crystal & space group & functional & DD-r²SCANH direct–fundamental gap difference Eg,dir − Eg [eV] \\
\hline
Be2SiO4 & I-4 & DD-r²SCANH & 0.21 \\